DFT results

Task: estimate the transition-state theory on r2SCAN+rVV10 result for the reaction O-H* + MoO2(acac)2 → O-MoO2(acac)* + Hacac (MoO2(acac)2 = bis(acetylacetonato)dioxomolybdenum) at a full inhibitor layer of acetylacetone (enol) (bound by Hacac + OH* → C5H7O2* + H2O; 3.6 per nm²) on amorphous Al2O3 with 7.2 OH per nm² (1.11 nm² cell, gas at 10 Pa) (remark: not checked against measurements; crowded by its periodic images; one patch of a glass that a learned potential made; the slab has a lower form; with estimated vibrations).
Answer: Arrhenius activation energy of the reaction from the adsorbed state (250 °C) 2.37 eV, log10 of the prefactor of the reaction from the adsorbed state in s⁻¹ (250 °C) 10.1 and log10 of the rate constant of the reaction from the adsorbed state in s⁻¹ (250 °C) -12.7

Q: What does ωB97M-V//r2SCAN+rVV10 give for the reaction Ru(tmm)(CO)3 → Ru(tmm)(CO)2* + CO (Ru(tmm)(CO)3 = tricarbonyl(trimethylenemethane)ruthenium) on α-cristobalite SiO2(101) with 4.9 OCH3 per nm² (1.63 nm² cell) (remark: not checked against measurements)?
A: The reaction energy (from the separated reactants to the adsorbed products) is 0.64 eV, the reaction energy (from the separated reactants to the separated products) is 0.81 eV and the desorption energy of the gaseous product is 0.17 eV.

Q: What does rev-vdW-DF2//r2SCAN+rVV10 give for the reaction C11H26NSi* + H2O → C11H27NOSi + H* at a full inhibitor layer of (dimethylamino)dimethyl(octyl)silane (bound by SiMe2(nOct)(NMe2) → SiC11H26N* + CH3*; 1.3 per nm²) on bare W(110) (1.48 nm² cell) (remark: r2SCAN+rVV10 missed its lab check on layers' densities and losses; crowded by its periodic images; the adsorbed and transition states count from slightly different forms of the surface; the reference surface relaxed to a lower form)?
A: The activation barrier (from the adsorbed state) is 1.34 eV.

Q: What does transition-state theory on HSE06-D3(BJ)//r2SCAN+rVV10 give for the reaction O-[C6H12BO2]* + HfCl4 → O-HfCl3* + [C6H12BO2]Cl at a full inhibitor layer of pinacolborane (bound by HBpin + H* → BC6H12O2* + H2; 3.3 per nm²) on amorphous HfO2 with 6.7 OH per nm² (1.19 nm² cell, gas at 10 Pa) (remark: not checked against measurements; a surface atom is drawn up, over an unknown barrier; an unconfirmed saddle; includes a rearrangement of the surface; one patch of a glass that a learned potential made; other bonds change too; the top may be a constrained point on the way into the layer; with estimated vibrations)?
A: The log10 of the net rate per site in s⁻¹, ignoring competing reactions (150 °C) is -14.4, the log10 of the net rate per site in s⁻¹, ignoring competing reactions (250 °C) is -11.9 and the log10 of the net rate per site in s⁻¹, ignoring competing reactions (350 °C) is -10.2.

Q: What does r2SCAN+rVV10 give for the reaction [C2H5S]* + Ru(EtCp)2 → EtCp* + [C2H5S]Ru(EtCp) (Ru(EtCp)2 = bis(ethylcyclopentadienyl)ruthenium) at a full inhibitor layer of diethyl disulfide (bound by Et2S2 → 2 C2H5S*; 2.8 per nm²), less one molecule per cell, on clean (100) surface of TiN (1.78 nm² cell) (remark: not checked against measurements; from a constrained structure, not a true saddle; the constraint may raise the top)?
A: The transition-state energy (relative to the separated reactants) is 1.90 eV and the activation barrier (from the adsorbed state) is 2.69 eV.

Q: What does transition-state theory on optB88-vdW//r2SCAN+rVV10 give for the reaction AlHMe2 → AlMe2* + H* (AlHMe2 = hydridodimethylaluminium) at a full inhibitor layer of aniline (bound by aniline → C6H6N* + ½ H2; 5.4 per nm²), less one molecule per cell, on clean Cu(111) (1.48 nm² cell, gas at 10 Pa) (remark: not checked against measurements; with estimated vibrations)?
A: The log10 of the reaction probability per collision (250 °C) is 0.0.

Task: estimate the transition-state theory on optB88-vdW//r2SCAN+rVV10 result for the reaction MoOCl4* + H2 → MoHOCl3* + HCl on amorphous MoO3 with 4.1 OH per nm² (a model of molybdenum's native oxide), carrying the product of O-H* + MoCl5 → O-MoCl4* + HCl (with that O pulled off the surface) (1.46 nm² cell, gas at 10 Pa) (remark: not checked against measurements; an approximate top, which may be no true saddle; one patch of a glass that a learned potential made; the precursor's own reaction is doubtful; with estimated vibrations).
Answer: log10 of the net rate per site in s⁻¹, ignoring competing reactions (150 °C) -13.4, log10 of the net rate per site in s⁻¹, ignoring competing reactions (250 °C) -10.1, log10 of the net rate per site in s⁻¹, ignoring competing reactions (350 °C) -7.8 and log10 of the net rate per site in s⁻¹, ignoring competing reactions (450 °C) -6.2

Q: What does transition-state theory on r2SCAN+rVV10 give for the reaction [C8H17O3P]H* + HfCl4 → [C8H17O3P]HfCl3* + HCl at a full inhibitor layer of octylphosphonic acid (bound by OctPO3H2 + NH2* → PC8H18O3* + NH3; 4.3 per nm²), less one molecule per cell, on amorphous Si3N4 film surface with NH2 and NH site densities of 4.3 and 4.3 nm⁻², respectively (1.16 nm² cell, gas at 10 Pa) (remark: not checked against measurements; a chelated product may be lower; from a constrained structure, not a true saddle; its edge-sharing tetrahedra may be unusually reactive; one patch of a glass that a learned potential made; the reference layer relaxed to a lower form; the separated products may be too high; the slab has a lower form; the top may be a constrained point on the way into the layer; with estimated vibrations)?
A: The log10 of the net rate per site in s⁻¹, ignoring competing reactions (150 °C) is 0.1, the log10 of the net rate per site in s⁻¹, ignoring competing reactions (250 °C) is -0.1 and the log10 of the net rate per site in s⁻¹, ignoring competing reactions (350 °C) is -0.1.

Task: estimate the transition-state theory on r2SCAN+rVV10 result for bis(ethylcyclopentadienyl)ruthenium adsorbed on a full inhibitor layer of butanal (bound by butanal → C4H7O* + ½ H2; 6.1 per nm²), less one molecule per cell, on clean Co(0001) (1.47 nm² cell) (remark: not checked against measurements; the reference layer relaxed to a lower form; with estimated vibrations).
Answer: log10 of the rate constant of molecular desorption in s⁻¹ (150 °C) 12.7

Task: estimate the transition-state theory on r2SCAN+rVV10 result for the reaction Ta(NMe2)5 → Ta(NMe2)4* + NMe2* (Ta(NMe2)5 = pentakis(dimethylamido)tantalum) on bare cubic TaN(100), distorted (1.54 nm² cell, gas at 10 Pa) (remark: this method missed its lab check on sticking probabilities; a higher saddle may lie on the way; a structure isn't fully relaxed; the adsorbed molecule has a nearly broken bond; the ideal slab's distortion is peculiar to this cell; the saddle covers only part of the step; the saddle may be that of another motion).
Answer: Arrhenius activation energy of the reaction from the adsorbed state (250 °C) 0.13 eV, log10 of the prefactor of the reaction from the adsorbed state in s⁻¹ (250 °C) 12.9 and log10 of the rate constant of the reaction from the adsorbed state in s⁻¹ (250 °C) 11.6

Task: estimate the r2SCAN+rVV10 result for tetrakis(dimethylamido)hafnium adsorbed on a full inhibitor layer of butanethiol (bound by BuSH + OH* → C4H9S* + H2O; 3.8 per nm²) on disordered RuO2 layer on Ru(0001), with 3.8 OH per nm² (a model of ruthenium's native oxide) (1.57 nm² cell) (remark: its electronic state is in doubt; one patch of a glass that a learned potential made).
Answer: shortest distance from the molecule's H to an inhibitor's S 2.68 Å, height of the precursor's Hf above the undisturbed layer's top heavy atom -1.1 Å and net Bader charge of the adsorbed molecule 0.03 e

Task: estimate the optB88-vdW//r2SCAN+rVV10 result for the reaction MoCl5 → MoCl4* + Cl* at a full inhibitor layer of pyridine (bound by pyridine → C5H4N* + ½ H2; 4.2 per nm²) on clean Pt(111) (1.67 nm² cell) (remark: not checked against measurements).
Answer: transition-state energy (relative to the separated reactants) -0.90 eV and shift of the transition-state energy by the inhibitor (inhibited less uninhibited surface, each at its best site) 1.45 eV

Task: estimate the r2SCAN+rVV10 result for bis(ethylcyclopentadienyl)ruthenium adsorbed on a full inhibitor layer of CF3C2H4SH (bound by CF3C2H4SH → C3H4SF3* + ½ H2; 5.7 per nm²), less one molecule per cell, on clean Ru(0001) (1.57 nm² cell) (remark: the reference layer relaxed to a lower form).
Answer: shortest distance from the molecule's C to an inhibitor's H 2.45 Å, height of the precursor's Ru above the undisturbed layer's top heavy atom 2.3 Å and net Bader charge of the adsorbed molecule 0.07 e